Simulation summary

β-Si3N4(0001) covered with NH2 (6.0 nm⁻²) and NH (6.0 nm⁻²), band of the free N-H stretch of hydrogen-bonded NH2 bonded to Hf and Si (one mode per cell) at the reacting site after the step N-H* + Hf(OMe)4 → N-Hf(OMe)3* + MeOH, 1.5 nm² supercell by PBEsol (remark: not checked against measurements; the product may have lower forms) -> infrared intensity (per cell, field normal to the surface) 0.1 km/mol
SnCl4 + SiHCl3 → Sn(SiCl3)Cl3 + HCl (silylation, gas phase) by transition-state theory with Eckart tunneling on ωB97M-V//ωB97X-D3(BJ) (remark: not checked against measurements) -> log10 of the rate constant in cm³ molecule⁻¹ s⁻¹ (100 °C, high-pressure limit) -45.9, log10 of the rate constant in cm³ molecule⁻¹ s⁻¹ (200 °C, high-pressure limit) -39.3, log10 of the rate constant in cm³ molecule⁻¹ s⁻¹ (300 °C, high-pressure limit) -35.0, log10 of the rate constant in cm³ molecule⁻¹ s⁻¹ (400 °C, high-pressure limit) -31.9
Sn_6 cluster on α-cristobalite SiO2(101) functionalized with F at 4.9 per nm², unreacted on the surface by r²SCAN+rVV10 (remark: this method missed its lab check; the flat form isn't level) -> energy of the heaped or upright form less the flat-lying form -1.55 eV
gas-phase reaction BH2Br → BH2 + Br by a collision-limit estimate on ωB97M-V//PBE0-D3(BJ) (remark: not checked against measurements) -> log10 of an upper bound on the high-pressure rate constant in s⁻¹ (200 °C) -32.3, log10 of an upper bound on the high-pressure rate constant in s⁻¹ (300 °C) -23.8, log10 of an upper bound on the high-pressure rate constant in s⁻¹ (400 °C) -17.8
gas-phase reaction Se(SiMe3)Cl → SeCl + SiMe3 by a collision-limit estimate on ωB97M-V//PBE0-D3(BJ) (remark: not checked against measurements) -> log10 of an upper bound on the high-pressure rate constant in s⁻¹ (200 °C) -18.4, log10 of an upper bound on the high-pressure rate constant in s⁻¹ (300 °C) -12.0, log10 of an upper bound on the high-pressure rate constant in s⁻¹ (400 °C) -7.6
gas-phase reaction cyclo[C(CH3)CH2CH2CH2CH] → cyclo[C(CH3)CH2CH2CHCH] + H by a collision-limit estimate on ωB97M(2)//PBE0-D3(BJ) with Lindemann falloff (remark: not checked against measurements) -> log10 of an upper bound on the rate constant in s⁻¹ (300 °C, in 100 Pa of N2) -15.5
clean (100) surface of germanium with p(2×2) ordering of buckled dimers, C atom (in C3H8N; bonded to 3 H and N) of the adsorbed product of the step Hf(NEtMe)4 → Hf(NEtMe)3* + NEtMe*, surface concentration Γ = 0.78 nm⁻² by r²SCAN+rVV10 (remark: the product may have lower forms) -> shortest bond length C-H 1.09 Å, longest bond length C-H 1.10 Å, bond length C-N 1.44 Å, height above the adsorbate-free surface's top heavy atom 1.5 Å
the reaction CH2CHCH* → CH2CHC* + H* on Ir(211) by harmonic transition-state theory on rev-vdW-DF2 (remark: this method missed its lab check on barriers) -> log10 of the forward rate constant in s⁻¹ (200 °C) 5.2, log10 of the forward rate constant in s⁻¹ (300 °C) 6.6, log10 of the forward rate constant in s⁻¹ (400 °C) 7.6, log10 of the backward rate constant in s⁻¹ (300 °C, per site at unit coverages) 2.8
amorphous oxide with a metal composition of In:Ga:Zn = 10:1:1, In atom (bonded to 5 O and 1 H; to 5 O without the defect; 1.99 Å from the defect) at an O vacancy holding one H (charge -1; as H on metal; the missing O was bonded to 4 In; nearest metals In at 2.2 Å, In at 2.4 Å, In at 2.5 Å, In at 2.6 Å and In at 2.6 Å) by HSE06 on r²SCAN geometries (remark: such values missed their lab check, which had only other elements; a learned potential made the glass; it may ionize in a larger cell; metals trap two of the electrons, and in HSE06 such forms are almost never as stable as charge +1; the sign means little, as η is near 1) -> quadrupole coupling C_Q of ¹¹⁵In -165 MHz
surface reaction CH2C(O)CCHCHC(ads) + O(ads) → CHC(O)CCHCHC(ads) + OH(ads) on Rh(211) by rev-vdW-DF2 (remark: this method missed its lab check) -> activation barrier from the separately adsorbed reactants 1.32 eV
formation of [GeF6]²⁻ from [GeF5(H2O)]⁻ and F⁻ with loss of H2O in aqueous solution by ωB97M-V/C-PCM//B3LYP-D4 with no outer waters (remark: the same calculation in ωB97M-V/SMD missed its lab check) -> log10 of the binding constant at 25 °C 16.5
a Si vacancy near the interface of Si3N4 on Si(001), 3.8 Å into the Si from interface 2, at a site bonded to 4 Si by HISS (remark: one site in one model; shallow levels aren't counted; includes a wider rearrangement of the stack) -> stable charge with the Fermi level at the VBM of Si 1 e, stable charge with the Fermi level at the CBM of Si -1 e